Computed values

the reaction CH3CH2OH* → CH2CH2OH* + H* on Mo(110) precovered with 10.7 O per nm², 1.12 nm² cell
functional: optB88-vdW//rev-vdW-DF2
remark: the same calculation in rev-vdW-DF2 missed its lab check on clean surfaces' barriers; the layer rearranges into a lower form than its reference; the layer has a lower arrangement that the search missed; the layer rearranges into a higher form than its reference, and a lower one may exist
reverse activation energy relative to the separately adsorbed products: 1.00 eV

inward transport of fluorine atoms at the (111)-oriented palladium surface, the most weakly bound atom of an adsorbed layer of 5.0 F atoms/nm² (3 per cell), with the others left on the surface, from its most stable site on the surface to that 2.15 to 4.3 Å deep
functional: r2SCAN+rVV10 + harmonic transition-state theory on rescaled rev-vdW-DF2 geometries and vibrations
remark: not checked against measurements; the saddle leads to a state with a displaced host atom
log10 k (k in s⁻¹) at 200 °C: -22.6
log10 k (k in s⁻¹) at 300 °C: -16.5
log10 k (k in s⁻¹) at 400 °C: -12.2